Formula  Space group  System  Theory  Remark  Result
C11b Si₂W  -  cell and coordinates from the r²SCAN meta-GGA  r2SCAN + spin-orbit coupling + Boltzmann transport with a constant relaxation time  the same calculation in r2SCAN missed its lab check on Hall coefficients for a constant mean free path  ordinary RH (B ∥ a, B → 0, 295 K) -8.88 ×10⁻¹⁰ m³/C; ordinary Hall resistivity per unit field ρH/B at 295 K for weak B along c (negative for electron-like conduction) 40.1 ×10⁻¹⁰ m³/C; orientationally averaged weak-field ordinary Hall coefficient at 295 K 7.46 ×10⁻¹⁰ m³/C
clean W(110) surface  -  reaction [C4H10O3P]H* + Hf(MeCp)2Me(OMe) → [C4H10O3P]Hf(MeCp)2(OMe)* + CH4 (Hf(MeCp)2Me(OMe) = methoxo(methyl)bis(methylcyclopentadienyl)hafnium) at a full inhibitor layer of butylphosphonic acid (bound by BuPO3H2 → PC4H10O3* + ½ H2; 5.4 per nm²), less one molecule per cell,, cell footprint 1.48 nm², gas pressure set to 10 Pa  transition-state theory on rev-vdW-DF2//r2SCAN+rVV10  not checked against measurements; a spectator ligand has slipped on or left its metal; the reference layer relaxed to a lower form; with estimated vibrations  common logarithm of the net per-site reaction rate in s⁻¹ at 150 °C, competition from other reactions ignored -16.2; common logarithm of the net per-site reaction rate in s⁻¹ at 250 °C, competition from other reactions ignored -14.1; common logarithm of the net per-site reaction rate in s⁻¹ at 350 °C, competition from other reactions ignored -12.7
amorphous Si3N4 with 4.3 NH2 and 4.3 NH per nm²  -  reaction [C2H3O2]* + Mo(PhEt)2 → [C2H3O2]Mo(PhEt)* + PhEt (Mo(PhEt)2 = bis(ethylbenzene)molybdenum) at a full inhibitor layer of acetic acid (bound by AcOH + NH2* → C2H3O2* + NH3; 4.3 per nm²), less one molecule per cell,, 1.16 nm² cell, gas at 10 Pa  transition-state theory on HSE06-D3(BJ)//r2SCAN+rVV10  not checked against measurements; from a constrained structure, not a true saddle; its edge-sharing tetrahedra may be unusually reactive; one patch of a glass that a learned potential made; the constraint may raise the top; the slab has a lower form; with estimated vibrations  common logarithm of the net per-site reaction rate in s⁻¹ at 150 °C, competition from other reactions ignored -16.1; common logarithm of the net per-site reaction rate in s⁻¹ at 250 °C, competition from other reactions ignored -13.6; common logarithm of the net per-site reaction rate in s⁻¹ at 350 °C, competition from other reactions ignored -11.9
monoclinic HfO₂  P2₁/c, no. 14  F-on-O substitution complexed with interstitial H, charge -2, at a 4-fold site of O, C1 symmetry, atom: the defect's H, with 3 Hf, 4 O and 1 F as neighbours  r2SCAN  -  highest single-atom vibrational wavenumber with all other atoms frozen 1716 1/cm; middle principal Einstein frequency of the atom with the rest of the lattice held fixed 1395 1/cm; Einstein wavenumber along the softest principal axis (all other atoms fixed) 960 1/cm
InGaZnO₄ in a low-density amorphous state at 5.53 g/cm³  -  O atom (bonded to 1 In, 1 Ga and 1 Zn; 2.99 Å from the defect) at interstitial H (charge -1; as a hydroxyl; nearest metals Ga at 2.4 Å, In at 2.6 Å, In at 2.8 Å, Ga at 2.8 Å and In at 2.8 Å)  LAK on r2SCAN geometries  such values missed their lab check; a learned potential made the glass; the structure isn't a minimum in HSE06; metals trap two of the electrons, and in HSE06 such forms are almost never as stable as charge +1; includes a lasting rearrangement of the glass  ¹⁷O quadrupole coupling C_Q (eQV_zz/h) 4.46 MHz
gas-phase dissociation ZrF4(NHMe2) → ZrF4 + HNMe2  -  -  r2SCAN-D4//ωB97X-D3(BJ)  not checked against measurements  bond strength (BDE, 0 K) 1.11 eV
fluorinated alpha-Al₂O₃(0001), 15.3 F/nm²  -  reaction Al(Me2amd)* + F* + H(Me2amd)(g) → Al(Me2amd)2* + HF(g) (Me2amd = N,N'-dimethylacetamidinate) at a top Al atom (originally bonded to 3 O and 3 F), periodic surface cell, 1.37 nm² in area  HSE06-D3(BJ)//r2SCAN+rVV10  not checked against measurements  reaction energy of the ligand's uptake 0.37 eV
H interstitial near the amorphous Al₂O₃/amorphous InGaZn₄O₇ interface  -  distance to interface 1 = 3.9 Å, in a-Al₂O₃, CN(O) = 1 at q = +1, CN(Al) = 2 at q = -1  HSE06  one site in one model; this method missed its lab check  isotropic 1H hyperfine splitting constant of the atom bearing the most spin density, in the 0 charge state 804.9 MHz
amorphous multicomponent oxide with In, Ga and Zn cations in a mole ratio of 3:1:1  -  O atom (bonded to 3 In; 3.82 Å from the defect) at an O vacancy holding one H (charge +1; as H on metal; the missing O was bonded to 2 In and 1 Zn; nearest metals In at 1.8 Å, Zn at 1.9 Å, In at 2.1 Å, In at 3.3 Å and Zn at 3.4 Å)  HSE06 on r2SCAN geometries  such values missed their lab check; a learned potential made the glass; includes a lasting rearrangement of the glass  ¹⁷O quadrupole coupling C_Q (eQV_zz/h) -4.35 MHz
inward C diffusion at Ir(100)  -  C coverage 1.7 × 10¹⁴ cm⁻², on-surface → subsurface (to 2.15 Å depth), lowest-energy site for each  rev-vdW-DF2  the real surface reconstructs, unlike this one  overall ΔE‡ (no ZPE correction) 2.63 eV; ZPE correction to the activation energy -0.01 eV; pre-exponential factor at 300 °C 6.8e+12 s⁻¹
Hf3Ge2  P4/mbm  r2SCAN structure  r2SCAN + spin-orbit coupling + Boltzmann transport with a constant mean free path  not checked against measurements  Δρ⊥/ρ0 (orbital, averaged over three axes, Bλ = 100 T·nm) 1.2 %; Δρ⊥/ρ0 (orbital, averaged over three axes, Bλ = 1000 T·nm) 32 %; three-axis-averaged longitudinal orbital magnetoresistance at Bλ = 100 T·nm 0.28 %; three-axis-averaged longitudinal orbital magnetoresistance at Bλ = 1000 T·nm 5.4 %
1,3-dimethylimidazol-2-ylidene adsorbed on amorphous SiO2 with 4.1 F per nm²  -  coverage 0.69 × 10¹⁴ cm⁻², molecular state  r2SCAN+rVV10  not checked against measurements; one small patch, and a learned potential made the glass; the surface is metastable, as it has a lower form  binding energy to the surface (negative if bound) -1.57 eV
ordered Hf₀.₅Zr₀.₅O₂  Pc, no. 7  missing O atom complexed with a missing Zr atom, polar orthorhombic phase, Hf and Zr in alternate (001) planes, charge -3, spin 1/2, on the O site with 1 Hf and 2 Zr at a mean 2.11 Å, about C1 symmetry, nucleus: O with 2 Zr at 2.09 to 2.27 Å and 2 Hf at 2.12 to 2.25 Å, 2.09 Å from the atom with the most spin  DD-PBE0 on HSE06 geometries  -  ¹⁷O A_iso -15.1 MHz; b(¹⁷O) in A∥ = a + 2b -2.08 MHz; e²qQ/h for ¹⁷O -1.28 MHz; spin density integrated over the atom's Voronoi cell 0.015 electrons
BaMg₂Sn₂  P4/nmm, no. 129  cell and coordinates from the r²SCAN meta-GGA  r2SCAN  -  areal ballistic conductance for transport normal to the (001) plane 0.0308 ×10¹⁵ S/m²; areal ballistic conductance for transport normal to the (100) plane 0.195 ×10¹⁵ S/m²; areal ballistic conductance for transport normal to the (110) plane 0.184 ×10¹⁵ S/m²; areal ballistic conductance for transport normal to the (101) plane 0.191 ×10¹⁵ S/m²; areal ballistic conductance for transport normal to the (111) plane 0.182 ×10¹⁵ S/m²
S at the Σ5 (210)[001] symmetric tilt grain boundary in bcc Mo  -  sitting substitutionally on Mo positions, solute excess counted as 1.13 solute atoms per nm²  LAK + Landauer transport  the same calculation in r2SCAN missed its lab check on pure metals' clean boundaries; may not be converged  excess specific resistance relative to the clean boundary 0.042 fΩ m²; RA product 1.03 fΩ m²; average probability of electron reflection 54.7 %; Landauer conductance per unit area 0.5289 ×10¹⁵ S/m²
Mg-doped polar orthorhombic HfO₂ (Pca2₁) with Mg on 3.12% of cation sites and charge-compensating vacancies on 1.56% of O sites  -  (111) film, εxx = εyy = +2%, single SQS cell (Hf₃₁MgO₆₃), lowest unconstrained switching pathway found, 32 f.u. switched  HSE06 on r2SCAN+rVV10 geometries  not checked against measurements; the path passes a structure below both polar states  polarisation switching barrier 33.5 meV per formula unit
gas-phase reaction ZnCl(NEtMe) → ZnHCl + MeN=CHMe  -  -  ωB97M-V//PBE0-D3(BJ)  not checked against measurements  ΔH_rxn at 298 K 71.9 kJ mol⁻¹; ΔG (298 K, 1 bar) 28 kJ mol⁻¹; ΔG (500 K, 1 bar) -4 kJ mol⁻¹; ΔG (700 K, 1 bar) -37 kJ mol⁻¹
AlTi  P4/mmm, no. 123  free-standing [110] NW (diameter 0.76 nm), indices of the four-atom cell, 8 atoms per repeat, as Al4Ti4  r2SCAN  magnetic here, unlike the bulk, perhaps spuriously  maximum atomic magnetic moment 1.29 μ_B; algebraically smallest magnetic moment on any atom (largest moment defined as positive) -0.04 μ_B; net magnetic moment per 8-atom cell (sum of atomic moments) 4.45 μ_B
D019 Ni₃Sn  -  cell and coordinates from the r²SCAN meta-GGA  r2SCAN  -  vF (Fermi-surface average) 4.23 ×10⁵ m/s
amorphous multicomponent oxide with In, Ga and Zn cations in a mole ratio of 1:1:2  -  O atom (bonded to 1 In, 1 Ga and 2 Zn at 1.87 to 2.25 Å), undefected host, quenched structure no. 6  LAK on r2SCAN geometries  such values missed their lab check; a learned potential made the glass  ¹⁷O quadrupole coupling C_Q (eQV_zz/h) -2.72 MHz
gas-phase ion-pair formation e⁻ + AlMe2(OPh) → AlMe(OPh)⁺ (rearranged) + CH3⁻ + e⁻  -  -  PBE0-D3(BJ)//ωB97X-D3(BJ)  not checked against measurements  Eth (thermochemical, 0 K) 9.81 eV
step in which adsorbed CHCO and adsorbed O react to give adsorbed CCO and adsorbed OH on Cu(111)  -  -  rev-vdW-DF2  -  breaking C-H bond distance at the TS 1.34 angstrom; H-O separation at the saddle point for the nascent bond 1.32 angstrom; ν_imag of the transition state (magnitude, slab frozen) 1308 1/cm; q_Bader(ads) at the TS -1.29 e; ZPE correction to the forward barrier -0.12 eV
Sn 4-mer on clean Si(100) reconstructed p(2×2) with buckled dimers  -  unreacted on the surface  HSE06+D3(BJ)//r2SCAN+rVV10  the same calculation in r2SCAN+rVV10 missed its lab check; the flat form isn't level  energy of the heaped or upright form less the flat-lying form 1.29 eV
the gas-phase reaction GeH3(nPr) → GeH4 + propene  -  -  ωB97M-V in PySCF  not checked against measurements  one-step activation enthalpy at 298 K 333.7 kJ mol⁻¹